Calculated properties

1. Si(111), with one H on each top Si atom, etch step (*Si)3SiH + H2O2(g) → (*Si)2SiH(OH) + *Si(OH) (H2O2 breaking the Si-Si back bond), 1.15 nm² cell: r2SCAN+rVV10 (remark: not checked against measurements) E_ads before reaction (negative = bound) -0.20 eV, reaction energy from the separated reactants to the product -3.51 eV
2. α-cristobalite SiO2(101) with 4.9 F per nm², etch step (*O)3SiF + FNO(g) → (*O)2SiF2 + *ONO (FNO breaking the Si-O back bond), 1.63 nm² cell: rev-vdW-DF2//r2SCAN+rVV10 (remark: not checked against measurements) adsorption energy E_ads before reaction (negative = exothermic) -0.23 eV, reaction energy from separated reactants to product 0.40 eV, product energy relative to the separated reactants at the best site found 0.26 eV